Calculated properties

## gaseous cyclo[CH2CH2CHCHCHCHCHCH], 10 Pa in 100 Pa of N2
unimolecular rate theory on CCSD(T)//PBE0-D3(BJ) results
remark: the same calculation in ωB97M-V missed its lab check on main-group rates; faster routes may be missing
log10 of an upper bound on the total one-step unimolecular decomposition rate in s⁻¹ (100 °C): -18.0
log10 of an upper bound on the total one-step unimolecular decomposition rate in s⁻¹ (200 °C): -10.7
log10 of an upper bound on the total one-step unimolecular decomposition rate in s⁻¹ (300 °C): -5.9
log10 of an upper bound on the total one-step unimolecular decomposition rate in s⁻¹ (400 °C): -2.5
temperature at which an upper bound on the total one-step unimolecular decomposition rate reaches 0.01 s⁻¹: 415 °C